compound; symmetry; functional; remark; heat of formation [eV/atom]
SrZnSeTe; R3m; PBE; -; -1.03
Sc₃Co₂Si₃; Cmcm; PBE; -; -0.83
PdNi5GeSi5; Pmm2; WC; doubtful: it includes the strain energy of another functional's geometry; -0.45
Ti2WMoS8; P3m1; PBE; doubtful: it includes the strain energy of another functional's geometry; -0.95
rhombohedral BiFeO₃; -; r2SCAN; doubtful: it includes the strain energy of another functional's geometry; -1.47
Sn₃Si₂GeS₁₂; P1; PBE+D3; doubtful: it includes the strain energy of another functional's geometry; -0.44
ordered Sn₀.₂₅Ge₀.₇₅Se₀.₇₅Te₀.₂₅; Pm; rev-vdW-DF2; -; -0.22
ordered Zr₀.₅Hf₀.₅Si; Pmmm; optB88-vdW; doubtful: it includes the strain energy of another functional's geometry; -0.43